{"compound": "dissociation of adsorbed RhCl(CO)₂ into adsorbed Rh(CO)₂ and Cl on O-precovered Rh(211) (7.5 O atoms per nm²)", "system": "surface cell area 1.07 nm²", "method": "harmonic transition-state theory on optB88-vdW//rev-vdW-DF2", "remark": "the same calculation in rev-vdW-DF2 missed its lab check on clean surfaces' barriers; the barrier may be too high, as the path starts above the reactants' lowest state; the layer rearranges into a higher form than its reference, and a lower one may exist; may be too fast, as any rise to the separated fragments isn't counted", "decadic logarithm of the reactive sticking coefficient at 300 °C in the absence of blocking by the layer": 0.0}
{"compound": "loss of one H atom from adsorbed HCOOH to the Mo(110) surface, leaving COOH* and H*, at a (CH₃)₃CN precoverage of 2.9 per nm²", "system": "surface cell area 1.75 nm²", "method": "harmonic transition-state theory on rev-vdW-DF2", "remark": "this method missed its lab check on clean surfaces' barriers; any barrier to entering the layer is left out", "decadic logarithm of the reactive sticking coefficient at 300 °C in the absence of blocking by the layer": 0.0}
{"compound": "reaction Ru(C2H5)Cp(CO)2* → RuCp(CO)2* + C2H5* on Ru(10-15) precovered with 8.9 O per nm²", "system": "surface cell area 1.69 nm²", "method": "harmonic transition-state theory on optB88-vdW//rev-vdW-DF2", "remark": "the same calculation in rev-vdW-DF2 missed its lab check on clean surfaces' barriers; the layer has a lower arrangement that the search missed; the program warned about an electronic state; the layer rearranges into a higher form than its reference, and a lower one may exist; the search may have missed a lower arrangement of the layer; may be too fast, as any rise to the separated fragments isn't counted", "decadic logarithm of the reactive sticking coefficient at 300 °C in the absence of blocking by the layer": 0.0}
{"compound": "reaction Ir(C2H4)2(acac)* → Ir(C2H4)(acac)* + C2H4* on Ir(211) precovered with 7.7 NH per nm²", "system": "1.82 nm² cell, acac: acetylacetonate", "method": "harmonic transition-state theory on rev-vdW-DF2", "remark": "this method missed its lab check on clean surfaces' barriers; the barrier may be far too high, as the path may not begin at the reactant's lowest pose; any barrier to entering the layer is left out; may be too fast, as any rise to the separated fragments isn't counted", "decadic logarithm of the reactive sticking coefficient at 300 °C in the absence of blocking by the layer": 0.0}